Computed values

Calculations on Al4CuIr2Ni (space group Cmmm, No. 65) (+2.4% uniaxial deformation along [010]) with PET-OMat-S (machine-learned potential) yield an energy relative to the unstrained structure of 2.008 meV atom⁻¹ and a tension-positive uniaxial stress of 2.047 GPa.

With PBE, we obtain for InN3Sc2 (space group I4/mmm, No. 139) (-1.5% uniaxial deformation along [001]) an energy relative to the unstrained structure of 2.220 meV atom⁻¹ and a tension-positive uniaxial stress of -3.899 GPa.

With rigid-ion Morse (force field), we obtain for Mg5ZnO6 (space group C2/m) (-1.2% uniaxial strain along [100]) an energy relative to the unstrained structure of 1.096 meV atom⁻¹ and a tension-positive uniaxial stress of -3.154 GPa.

With PBEsol, we obtain for tetragonal silver tetraiodomercurate(II) (+1.2% isotropic strain within the (001) plane) an energy relative to the unstrained structure of 0.556 meV atom⁻¹ and an average in-plane stress (tensile positive) of 0.208 GPa.

With MACE-MPA-0 (machine-learned potential), we obtain for GaInO6Sc2 (space group R3, No. 146) (under +4.5% shear between [0001] and [11-20]) an energy relative to the unstrained structure of 5.150 meV atom⁻¹ and a τ of 3.112 GPa.

With SevenNet-0+D3(BJ) (machine-learned potential), we obtain for Ge3Ru4Si (space group R3, No. 146) (-2.25% biaxial strain in (0001), no Poisson relaxation) an energy relative to the unstrained structure of 17.20 meV atom⁻¹ and an average in-plane stress (tensile positive) of -9.997 GPa.

With PET-OMat-S (machine-learned potential), we obtain for Ni2SSc2Sn (space group R3m, No. 160) (-1% isotropic strain within the (0001) plane) an energy relative to the unstrained structure of 2.123 meV atom⁻¹ and an average in-plane stress (tensile positive) of -1.968 GPa.

Calculations on Pb3Se2Te (space group C2/m, No. 12) (+1% isotropic strain within the (001) plane) with GFN1-xTB (tight binding) yield an energy relative to the unstrained structure of 1.946 meV atom⁻¹ and an average in-plane stress (tensile positive) of 1.137 GPa.

With PBE, we obtain for Pb3Cd3S2Se4 (space group P4mm) (-1.6% biaxial strain in the (110) plane) an energy relative to the unstrained structure of 5.747 meV atom⁻¹ and an average in-plane stress (tensile positive) of -2.166 GPa.

With PBE, we obtain for In2PSb (space group R3m, No. 160) (+1.2% uniaxial deformation along [1-100]) an energy relative to the unstrained structure of 0.795 meV atom⁻¹ and a tension-positive uniaxial stress of 0.698 GPa.

With PBE+D3(BJ), we obtain for Ga3InSe3Te (space group P3m1, No. 156) (+0.75% isotropic strain within the (0001) plane) an energy relative to the unstrained structure of 0.783 meV atom⁻¹ and an average in-plane stress (tensile positive) of 0.676 GPa.

Calculations on Hf3N4Nb (space group R-3m, No. 166) (-1% isotropic strain within the (0001) plane) with RPBE yield an energy relative to the unstrained structure of 3.066 meV atom⁻¹ and an average in-plane stress (tensile positive) of -4.191 GPa.

With PET-MAD-S 1.6 (machine-learned potential), we obtain for Nb5P6 (space group P63/mcm) (+1.5% biaxial strain in the (0001) plane) an energy relative to the unstrained structure of 4.501 meV atom⁻¹ and an average in-plane stress (tensile positive) of 2.855 GPa.

With PET-MAD-S 1.6 (machine-learned potential), we obtain for a sheet of arsenic(III) selenide (As2Se3) (+0.8% uniaxial strain along the shortest lattice vector) (remark: doubtful: it relaxed to a cell whose proportions differ from the given one's by over 8%) an energy relative to the unstrained structure of 0.073 meV atom⁻¹ and an in-plane uniaxial stress (+ tensile, − compressive) of 0.054 N/m.

With PET-OMat-S+D3(BJ) (machine-learned potential), we obtain for Al2BrCl2P (space group P2/m, No. 10) (under +4.5% shear between [001] and [010]) an energy relative to the unstrained structure of 1.420 meV atom⁻¹ and a τ of 0.363 GPa.

With PET-OMAD-S (machine-learned potential), we obtain for cubic strontium titanium oxide (space group Pm-3m, No. 221) (-0.75% isotropic strain within the (111) plane) an energy relative to the unstrained structure of 1.476 meV atom⁻¹ and an average in-plane stress (tensile positive) of -2.730 GPa.